First-principles data

[r2SCAN meta-GGA] Al (space group Fm-3m), cleavage through a sheet of Y on Al sites in the (111) plane, 3.63 Y per nm² or 1 per 4 primitive cells of the plane, neutral cell, cut between atomic planes 2.30 Å apart: rigid-body separation energy E_sep at a crack opening of 0.25 Å = 0.132 J/m², rigid-body separation energy E_sep at a crack opening of 0.45 Å = 0.358 J/m², rigid-body separation energy E_sep at a crack opening of 0.51 Å = 0.431 J/m², rigid-body separation energy E_sep at a crack opening of 0.65 Å = 0.602 J/m², rigid-body separation energy E_sep at a crack opening of 0.9 Å = 0.879 J/m², rigid-body separation energy E_sep at a crack opening of 1.4 Å = 1.290 J/m²
[r2SCAN meta-GGA] silicon (space group Fd-3m, #227), decohesion between adjacent (100) planes, cut between atomic planes 1.36 Å apart: rigid-body separation energy E_sep at a crack opening of 1.4 Å = 3.471 J/m², rigid-body separation energy E_sep at a crack opening of 1.9 Å = 4.157 J/m², rigid-body separation energy E_sep at a crack opening of 2.6 Å = 4.605 J/m², rigid-body separation energy E_sep at a crack opening of 3.6 Å = 4.822 J/m², unrelaxed cleavage energy at full separation = 4.861 J/m²
[r2SCAN meta-GGA] copper (space group Fm-3m, #225), decohesion at a (100) layer of tin atoms substituting for copper, 3.92 Sn per nm² or 1 per 4 primitive cells of the plane, neutral cell, cut between atomic planes 1.79 Å apart: rigid-body separation energy E_sep at a crack opening of 2.2 Å = 2.543 J/m², unrelaxed cleavage energy at full separation = 2.807 J/m²